[r²SCAN] As2Ba2Cd (100) (Cmc21, #36), slab thickness = 4.6 Å: VBM depth below vacuum = 2.56 eV
[PBE+D3(BJ)] CuPt-ordered As2GaIn (R3m, #160), Pb dopant on a Ga site, 1 in every 7 substituted (remark: doubtful: it includes the strain energy of another functional's geometry): substitution energy E_sub = 1.29 eV
[rev-vdW-DF2] Li4Mg4As3P (P-43m): reciprocal of the direction-averaged inverse hole effective mass = 0.302 m₀
[PBE+D3] AgCuSn (I4/mmm), Au substituting for Cu, 25% Au: density of states within about 0.4 eV of the Fermi energy = 0.329 states/eV per atom
[HSEsol] AlSb (P3m1), under -0.75% of biaxial strain in the (0001) plane: computed maximum bandgap in the neighbourhood of the Fermi energy = 1.821 eV, computed occupied-unoccupied gap = 1.821 eV; vs measured: unstrained AlSb (zincblende, F-43m): band gap = 1.65 eV
[SevenNet-l3i5 (machine-learned potential)] AlMg5Zn2 (Amm2, #38): E_form = -0.02 eV per atom
[r²SCAN] CaMo2O8Pb (I-4, #82), neutral missing Mo atom (site 2 of 2), supercell size: 24 atoms, reference: pure elements: formation energy E_f = 15.24 eV
[GGA-PBEsol] Cd2Ga3InO8 (R-3m, #166): E_form = -1.68 eV per atom